- Al₂H₃O₉P₃ (P6₃/m): r²SCAN calculated width of the largest electronic gap close to EF 6.989 eV, calculated gap between the highest occupied and lowest unoccupied levels 6.989 eV
- As₂BaCoNi (I4̄m2): PET-OMat-S (machine-learned potential) elastic stiffness coefficient c44 35.19 GPa
- HfN₃TiZr (P3m1), neutral Ti antisite on the Hf site, cell size N_atoms = 24: optB88-vdW density of states within about 0.4 eV of the Fermi energy 0.380 states/eV per atom
- ordered Sn₀.₅Si₀.₅O₂(010) surface (Cmmm), 12.7 Å thick layer: PBE0@PBE EA 4.69 eV
- ordered Sc₀.₅Al₀.₅N(112̄0) surface (P3m1), 10.0 Å thick layer: GGA-PBE EA 2.08 eV
- InAlAsSb (R3m): r²SCAN calculated width of the largest electronic gap close to EF 0.436 eV, calculated gap between the highest occupied and lowest unoccupied levels 0.436 eV
- S₂Sb₂Se (Pnma): r2SCAN+D3(BJ) (remark: doubtful: it includes the strain energy of another functional's geometry) energy relative to the composition-weighted average of Sb₂Se₃ and Sb₂S₃ in their Pnma forms 2.133 meV per atom
- In5P4Sb (I-4m2): GGA-PBEsol lattice parameter along the a axis 4.247 Å, c-axis lattice parameter 29.94 Å, mass per unit volume 5.041 g/cm³, ⟨dNN⟩ 2.581 Å, minimum interatomic distance 2.560 Å
- Ge7Si (R3m), Al substituting for Ge (site 3 of 7), 1 in 28: GGA-PBEsol (remark: doubtful) substitution energy 0.38 eV
- BiSbSe₂Te (R3m), 2D sheet, 2 monolayers: PBE+D3(BJ) ionization potential 5.30 eV
- AlGa₂In₂Sb₅(112̄0) surface (R3m), 4.5 Å thick layer: r²SCAN surface energy γ 0.41 J m-2
- ordered Ga₀.₃₇₅Al₀.₆₂₅P (P3m1), Si substitutional on P (next to 2 Al and 2 Ga), substitution level 1/16: MACE-MPA-0 (machine-learned potential) substitution energy 1.69 eV
- monoclinic Ga₂O₃(100) surface, 12.1 Å thick layer: WC ionization potential 7.09 eV
- C54 TiSi2 (Fddd), (100) surface, 3.6 Å film: GGA-PBEsol density of states within about 0.2 eV of the Fermi energy 0.641 states/eV per atom
- Cs₂F₆Ti (P3̄m1), O substitutional on F, O doping level: 8.33%: GGA-PBEsol (remark: doubtful) maximum local spin moment 0.751 Bohr magnetons
- orthorhombic InS(010) surface, 10.7 Å thick layer: GGA-PBEsol ⟨dNN⟩ 2.569 Å, slab thickness between the outermost nuclei 7.980 Å, minimum interatomic distance 2.528 Å